Formula	Case	Method	Remark	Segregation energy at the most stable site, relative to a substitutional site in bulk Al₃Sc (negative = favorable segregation) [eV]
Ti substituting for Sc at the Σ3 (112)[1-10] symmetric tilt grain boundary in L12 Al3Sc	one solute atom per 1.64 nm²	RPBE	not checked against measurements	-0.41